Task: estimate the PBEsol on r2SCAN+rVV10 geometries result for an unsupported (11-20) film of hexagonal (P-3m1) La2O3, 8 cation layers thick (indexed in a 3.9 × 3.9 × 6.1 Å basis, double-sided H2O adsorption, 4 per side per 41 Å² cell) (remark: not checked against measurements).
Answer: relative energy with respect to bulk hexagonal P-3m1 and gas-phase H2O at 0 K -268.6 meV per cation